Computed values

Compound; Case; Theory; Calculated minimum vertical band gap [eV]
ScBiSe2Te; free-standing 2D crystal, 2L, parallel, top-layer Te over bottom-layer Sc; r2SCAN; 0.547